Crystal, Symmetry, Case, Method, Result
monoclinic zirconia, -, "Os incorporated on the Zr sublattice, charge +3, spin 1/2, about C1 symmetry, nucleus: O with 1 Os at 1.82 Å and 2 Zr at 2.30 to 2.32 Å, 1.82 Å from the atom with the most spin", HSE06 hybrid DFT, isotropic part of the ¹⁷O hyperfine tensor -0.10 MHz; anisotropic part b of the ¹⁷O hyperfine interaction (A∥ = a_iso + 2b) -14.2 MHz; electric quadrupole interaction constant eQV_zz/h of O-17 6.42 MHz; EFG asymmetry parameter η 0.46; spin density integrated over the atom's Voronoi cell 0.032 electrons; p-projected spin magnetization within the atom's PAW sphere 0.013 electrons
ordered Hf₀.₅Zr₀.₅O₂, Pc, "Ga incorporated on the Hf sublattice adjacent to N incorporated on the O sublattice, polar orthorhombic phase, Hf and Zr in alternate (001) planes, charge +1, spin 1/2, on the O site with 2 Hf and 1 Zr at a mean 2.11 Å, about C1 symmetry, nucleus: O with 2 Zr at 2.03 to 2.16 Å and 1 Hf at 2.10 Å, 2.61 Å from the atom with the most spin", PBEsol on HSE06 geometries, isotropic part of the ¹⁷O hyperfine tensor -7.99 MHz; anisotropic part b of the ¹⁷O hyperfine interaction (A∥ = a_iso + 2b) -6.60 MHz; electric quadrupole interaction constant eQV_zz/h of O-17 1.38 MHz; spin density integrated over the atom's Voronoi cell 0.042 electrons
monoclinic hafnium oxide, -, "Ti incorporated on the Hf sublattice adjacent to Li at an interstitial site, charge -1, spin 1, about C1 symmetry, nucleus: O with 2 Hf at 2.00 to 2.02 Å and 1 Ti at 2.09 Å, 2.09 Å from the atom with the most spin", PBEsol on HSE06 geometries, isotropic part of the ¹⁷O hyperfine tensor 1.80 MHz; anisotropic part b of the ¹⁷O hyperfine interaction (A∥ = a_iso + 2b) -0.82 MHz; electric quadrupole interaction constant eQV_zz/h of O-17 -0.24 MHz; spin density integrated over the atom's Voronoi cell 0.021 electrons
α-alumina, -, "C incorporated on the Al sublattice adjacent to F incorporated on the O sublattice, charge +3, spin 1/2, about C1 symmetry, nucleus: O with 3 Al at 1.80 to 1.85 Å, 2.65 Å from the atom with the most spin", DD-PBE0 on HSE06 geometries, isotropic part of the ¹⁷O hyperfine tensor -6.33 MHz; anisotropic part b of the ¹⁷O hyperfine interaction (A∥ = a_iso + 2b) -4.35 MHz; electric quadrupole interaction constant eQV_zz/h of O-17 3.81 MHz; spin density integrated over the atom's Voronoi cell 0.022 electrons
alpha-quartz silica, P3₂21, "Zr incorporated on the Si sublattice adjacent to a native O interstitial, charge +1, spin 1/2, about C1 symmetry, nucleus: O with 1 O at 1.31 Å and 1 Zr at 2.32 Å, part of the defect and with the most spin", DD-PBE0 on HSE06 geometries, isotropic part of the ¹⁷O hyperfine tensor -67.8 MHz; anisotropic part b of the ¹⁷O hyperfine interaction (A∥ = a_iso + 2b) -117 MHz; electric quadrupole interaction constant eQV_zz/h of O-17 17.7 MHz; spin density integrated over the atom's Voronoi cell 0.681 electrons